Computed values

bare W(110) slab, surface W atom (bonded to 10 W, and to O of the adsorbate; 0.1 Å above the adsorbate-free surface's top heavy atom; one of 3 alike) beside reacted Si(nPr)(OMe)3 (split into C5H13O2Si (on W) and CH3O (on W)), adsorbed at an areal density of 0.67/nm² by RPBE ΔSCF on r²SCAN+rVV10 geometries (remark: its lab check passed, but had no case like this; other products may be lower) -> E_B(W 4f7/2) (E_F = 0, calibrated to one experimental line) 31.42 eV, W 4f7/2 chemical shift referenced to the substrate's own W 4f7/2 line 0.03 eV